{"formula": "Ge (Fd-3m) doped with 0.781 at.% substitutional Sb (3.4×10²⁰ cm⁻³)", "case": "periodic charge-neutral doping, pristine r2SCAN lattice constants, SOC not included, using the L-valley conduction band edge", "xc": "r²SCAN", "remark": "the same calculation in HSE06 missed its lab check; the band edge that is followed isn't the host's outermost in this method", "computed change in the band gap (undoped host with as many electrons in jellium) [eV]": -0.003}
{"formula": "InGaZnO4 (amorphous, low density, 4.75 g/cm³)", "case": "O atom (neighbours Ga at 1.84 Å (which has 3 O), In at 2.12 Å (5 O), In at 2.13 Å (6 O); 2.94 Å from the defect) at an O vacancy (charge 0; the missing O was bonded to 2 Ga and 1 Zn; nearest metals Zn at 1.3 Å, Ga at 1.6 Å, Ga at 1.7 Å, Ga at 3.5 Å and In at 3.8 Å)", "xc": "r²SCAN", "remark": "such values missed their lab check; a learned potential made the glass", "quadrupole coupling C_Q of ¹⁷O [MHz]": 4.94, "field-gradient asymmetry η": 0.46}
{"formula": "gaseous SbBr3⁺", "case": "doublet, cation of: antimony tribromide", "xc": "ωB97X-D3(BJ)", "zero-point energy [eV]": 0.070}
{"formula": "gas-phase protolysis Co(acac)2 + HCOOH → Co(HCOO)(acac) + Hacac", "case": "Hacac: acetylacetone (enol), acac: acetylacetonate", "xc": "ωB97X-D3(BJ)", "reaction entropy at 298 K and 1 bar [J/(mol K)]": 19.8, "zero-point contribution to the reaction enthalpy [kJ/mol]": 0.3}
{"formula": "the reaction CH3NH2* → CH2NH2* + H* on Ru(10-15)", "xc": "harmonic transition-state theory on r²SCAN+rVV10//rev-vdW-DF2", "remark": "the same calculation in rev-vdW-DF2 missed its lab check on barriers", "log10 of the forward rate constant in s⁻¹ (200 °C)": 8.6, "log10 of the forward rate constant in s⁻¹ (300 °C)": 9.1, "log10 of the forward rate constant in s⁻¹ (400 °C)": 9.5, "log10 of the backward rate constant in s⁻¹ (300 °C, per site at unit coverages)": 4.2, "log10 of the reaction probability per collision from the gas (300 °C)": 0.0}
{"formula": "Si3N4 on the polar planes of Al0.25Ga0.75N", "case": "Si atom (bonded to 4 N at 1.70 to 1.87 Å; 3.1 Å from the defect's centre; 2.2 Å into the amorphous Si3N4 from the interface at the metal face (0001) of Al0.25Ga0.75N) at an N dangling bond (backed by two Si) (charge +1; 3.5 Å into the amorphous Si3N4 from the interface at the metal face (0001) of Al0.25Ga0.75N) in a stack", "xc": "PBEsol ΔSCF on HSE06 geometries", "remark": "atoms' shifts narrowly missed their lab check; one small model of the interface; the frozen core made Si's shifts 12% too large in test molecules", "core-level Si 2p binding-energy shift (relative to the same atom without the defect) [eV]": 0.37, "initial-state part of the Si 2p shift (relative to the same atom without the defect) [eV]": 0.39, "final-state (screening) part of the Si 2p shift (relative to the same atom without the defect) [eV]": -0.02}
{"formula": "RhAl", "sg": "Pm-3m", "case": "C trapped at a vacancy of Al, C next to 1 Al and 4 Rh", "xc": "r²SCAN+rVV10 on rescaled r²SCAN geometries", "remark": "not checked against measurements", "binding energy of interstitial C to the vacancy (positive if they attract, without zero-point energy) [eV]": 0.60, "binding energy of interstitial C to the vacancy (positive if they attract, with zero-point energy from r2SCAN) [eV]": 0.63}
{"formula": "CF4 adsorbed on bare Ge(100), with buckled dimers (p(2×2))", "case": "coverage 0.78 per nm², intact", "xc": "r²SCAN+rVV10", "shortest nonbonded distance from adsorbate F to surface Ge [Å]": 3.27, "largest change in C-F bond length on adsorption [Å]": -0.005}